First-principles data

* Al3GaIn2Sb6 (P-4m2, no. 115), neutral interstitial Al, 24-atom supercell, referenced to the pure elements: DFT-PBEsol E_form 1.89 eV
* 1T-PdSe2, neutral antisite Pd on the Se sublattice, supercell of 27 atoms, under selenium-rich conditions: SOGGA (remark: doubtful: it includes the strain energy of another functional's geometry) E_form 1.87 eV
* Ba2CdTe3 (Pnma, no. 62), neutral Te vacancy (site 3 of 3), 48-atom supercell, referenced to the pure elements: hybrid DFT (HSE06) (remark: doubtful: it includes the strain energy of another functional's geometry) E_form 2.49 eV
* Pd7Si2Sr3 (C2/m, no. 12), neutral Pd vacancy (6-fold site), 36-atom supercell, referenced to the pure elements: DFT (r2SCAN) E_form 1.99 eV